Computed values

ScVO3 (Pnma); r²SCAN+DMFT at 600 K, paramagnetic; largest equal-time local moment ⟨m_z²⟩^(1/2) from dynamical mean-field theory (DMFT) 2.12 μB; largest persistent on-site moment along one axis in the paramagnetic DMFT solution 1.91 μB
monoclinic neodymium dititanate (P2$_1$, no. 4); PBEsol+DMFT at 600 K, paramagnetic (remark: 4f moments left out); largest equal-time local moment ⟨m_z²⟩^(1/2) from dynamical mean-field theory (DMFT) 1.18 μB; largest persistent on-site moment along one axis in the paramagnetic DMFT solution 0.03 μB
pseudobrookite-type cobalt dititanate; r²SCAN+DMFT at 600 K, paramagnetic; largest equal-time local moment ⟨m_z²⟩^(1/2) from dynamical mean-field theory (DMFT) 2.87 μB; largest persistent on-site moment along one axis in the paramagnetic DMFT solution 2.84 μB; paramagnetic DFT+DMFT gap 2.68 eV
Ba2CoGe2O7 (P-421m); PBEsol+DMFT at 600 K, paramagnetic; largest equal-time local moment ⟨m_z²⟩^(1/2) from dynamical mean-field theory (DMFT) 2.90 μB; largest persistent on-site moment along one axis in the paramagnetic DMFT solution 2.90 μB; paramagnetic DFT+DMFT gap 3.34 eV
Mg$_3$NiO$_4$ (Pm$\bar{3}$m, no. 221); r²SCAN+DMFT at 600 K, paramagnetic; largest equal-time local moment ⟨m_z²⟩^(1/2) from dynamical mean-field theory (DMFT) 1.90 μB; largest persistent on-site moment along one axis in the paramagnetic DMFT solution 1.87 μB; paramagnetic DFT+DMFT gap 5.4 eV
BaFe2O4 (Cmc21); PBEsol+DMFT at 600 K, paramagnetic; largest equal-time local moment ⟨m_z²⟩^(1/2) from dynamical mean-field theory (DMFT) 4.67 μB; largest persistent on-site moment along one axis in the paramagnetic DMFT solution 4.64 μB; paramagnetic DFT+DMFT gap 4.05 eV
Ba$_3$Ru$_2$O$_7$ (I4/mmm, no. 139); r²SCAN+DMFT at 600 K, paramagnetic; largest equal-time local moment ⟨m_z²⟩^(1/2) from dynamical mean-field theory (DMFT) 1.81 μB; largest persistent on-site moment along one axis in the paramagnetic DMFT solution 1.16 μB; band gap of the paramagnetic state from DMFT 0.0 eV
CuZnP$_4$O$_{12}$ (C2/c, no. 15); PBEsol+DMFT at 600 K, paramagnetic; largest equal-time local moment ⟨m_z²⟩^(1/2) from dynamical mean-field theory (DMFT) 0.98 μB; DMFT persistent local moment 0.94 μB
wurtzite manganese(II) oxide; PBEsol+DMFT at 600 K, paramagnetic; largest equal-time local moment ⟨m_z²⟩^(1/2) from dynamical mean-field theory (DMFT) 4.82 μB; largest persistent on-site moment along one axis in the paramagnetic DMFT solution 4.80 μB; band gap of the paramagnetic state from DMFT 2.2 eV; vs expt.: MnO (manganosite, Fm-3m): band gap = 3.6 eV
pyrochlore Lu$_2$V$_2$O$_7$; r²SCAN+DMFT at 600 K, paramagnetic; largest equal-time local moment ⟨m_z²⟩^(1/2) from dynamical mean-field theory (DMFT) 1.50 μB; largest persistent on-site moment along one axis in the paramagnetic DMFT solution 0.98 μB
Cs2MnF5 (P4/mmm); r²SCAN+DMFT at 600 K, paramagnetic; largest equal-time local moment ⟨m_z²⟩^(1/2) from dynamical mean-field theory (DMFT) 3.96 μB; largest persistent on-site moment along one axis in the paramagnetic DMFT solution 3.91 μB; paramagnetic DFT+DMFT gap 2.74 eV
TiV$_2$O$_4$ (Fd$\bar{3}$m, no. 227); PBEsol+DMFT at 600 K, paramagnetic; largest equal-time local moment ⟨m_z²⟩^(1/2) from dynamical mean-field theory (DMFT) 2.97 μB; largest persistent on-site moment along one axis in the paramagnetic DMFT solution 2.88 μB
CaV4O9 (P4/n); r²SCAN+DMFT at 600 K, paramagnetic; largest equal-time local moment ⟨m_z²⟩^(1/2) from dynamical mean-field theory (DMFT) 1.58 μB; largest persistent on-site moment along one axis in the paramagnetic DMFT solution 1.01 μB; paramagnetic DFT+DMFT gap 1.6 eV
Cs$_2$CoSiO$_4$ (Cmc2$_1$, no. 36); PBEsol+DMFT at 600 K, paramagnetic; largest equal-time local moment ⟨m_z²⟩^(1/2) from dynamical mean-field theory (DMFT) 2.91 μB; largest persistent on-site moment along one axis in the paramagnetic DMFT solution 2.88 μB
Ni$_3$AlO$_6$ (P$\bar{3}$m1, no. 164); r²SCAN+DMFT at 600 K, paramagnetic; largest equal-time local moment ⟨m_z²⟩^(1/2) from dynamical mean-field theory (DMFT) 1.89 μB; largest persistent on-site moment along one axis in the paramagnetic DMFT solution 1.85 μB; paramagnetic DFT+DMFT gap 0.0 eV
Ba$_2$Ru$_3$O$_{10}$ (C2/m, no. 12); r²SCAN+DMFT at 600 K, paramagnetic; largest equal-time local moment ⟨m_z²⟩^(1/2) from dynamical mean-field theory (DMFT) 1.80 μB; largest persistent on-site moment along one axis in the paramagnetic DMFT solution 0.75 μB; band gap of the paramagnetic state from DMFT 0.0 eV
Al$_2$VO$_5$ (Cmcm, no. 63); PBEsol+DMFT at 600 K, paramagnetic; largest equal-time local moment ⟨m_z²⟩^(1/2) from dynamical mean-field theory (DMFT) 1.54 μB; largest persistent on-site moment along one axis in the paramagnetic DMFT solution 0.99 μB; paramagnetic DFT+DMFT gap 0.45 eV